Calculated properties

TPSS run on L12 PdAu3 (Pm-3m), +3% [001] uniaxial strain, lateral dimensions fixed (remark: doubtful) finished: electronic density of states near the Fermi level (within about 0.2 eV) = 0.318 states/eV per atom